Calculated properties

- TiSSe, sheet, +4% uniaxial strain in its plane, at right angles to a shortest lattice vector: r²SCAN energy relative to the unstrained structure 10.98 meV atom⁻¹, 2D uniaxial stress σ (positive in tension) 2.702 N/m
- CaPdBN in P4/nmm, +2% biaxial strain parallel to (110): HSE (remark: doubtful) energy relative to the unstrained structure 8.396 meV atom⁻¹
- SnCd3Se4 in I4/mmm, -2% biaxial strain parallel to (001): PET-MAD-S 1.6 (machine-learned potential) energy relative to the unstrained structure 7.433 meV atom⁻¹, mean in-plane stress σ_∥ (positive = tensile) -2.611 GPa
- Li2MgSiS4 in I-4, +2% biaxial strain in the (001) plane, other dimensions held: HSE (remark: doubtful: two programs disagree under PBEsol) energy relative to the unstrained structure 4.156 meV atom⁻¹
- Au, +1.5% biaxial strain parallel to (111): HSE (remark: doubtful) energy relative to the unstrained structure 3.508 meV atom⁻¹
- Ta3Pd2 in I4/mmm, +1.5% biaxial strain in the (100) plane: PET-OMAD-S (machine-learned potential) energy relative to the unstrained structure 3.510 meV atom⁻¹, mean in-plane stress σ_∥ (positive = tensile) 2.312 GPa
- orthorhombic BeSiN2 in Pna2_1, under uniaxial strain of -1.6% in the [010] direction: GGA-PBEsol energy relative to the unstrained structure 3.007 meV atom⁻¹, uniaxial stress (+ tensile, − compressive) -7.132 GPa
- MgHg3Se3Te in P3m1, +3% biaxial strain parallel to (11-20): GGA-PBEsol energy relative to the unstrained structure 10.46 meV atom⁻¹, mean in-plane stress σ_∥ (positive = tensile) 1.945 GPa
- SnO2 in Fd-3m, shear strain of +3% between the [110] and [001] directions: rigid-ion Morse (force field) energy relative to the unstrained structure 3.131 meV atom⁻¹, shear stress 2.220 GPa
- In4ZrTe4 in P-1, under uniaxial strain of +2% in the [001] direction: N12 energy relative to the unstrained structure 1.247 meV atom⁻¹, uniaxial stress (+ tensile, − compressive) 0.704 GPa
- GaB2As3 in P6_3mc, -1% biaxial strain parallel to (0001): r²SCAN energy relative to the unstrained structure 2.803 meV atom⁻¹, mean in-plane stress σ_∥ (positive = tensile) -2.691 GPa
- ferroelectric LiTaO3, under uniaxial strain of +1% in the [1-100] direction: r²SCAN energy relative to the unstrained structure 0.586 meV atom⁻¹, uniaxial stress (+ tensile, − compressive) 2.090 GPa